Simulation summary

Calculations on V3O5 in P21/c with r²SCAN+U yield a calculated density of 4.31 g/cm3. In the lab, V3O5 (P2/c) shows a density of 4.73 g/cm³. Calculations on Ba3WInP4 in C2/c with r2SCAN meta-GGA yield a calculated density of 5.19 g/cm3, an energy relative to competing phases of 71 meV atom⁻¹, a cohesive energy E_c of 4.26 eV/atom and a DOS at E_F of 0.15 per eV per atom. Calculations on BaFeTe3 in C2 with r2SCAN meta-GGA yield a ΔE_f of -0.84 eV/atom. Calculations on SrNiAg in P21/m with r2SCAN meta-GGA (remark: the magnetic order is undecided) yield a net magnetization of 0.21 μB/atom. Calculations on Ti3RuGa2Ge3 in Pmmm with r2SCAN meta-GGA yield a net magnetization of 0.00 μB/atom. Calculations on CaFeMoO4 in Pmc21 with r²SCAN+U yield an incompressibility of 173 GPa. With r2SCAN meta-GGA, we obtain for Zn4HfN4 in Pnma a ΔE_f of -0.50 eV/atom. Calculations on La2PNSe4 in P21/c with r²SCAN+rVV10 yield a volume of 25.7 Å3/atom.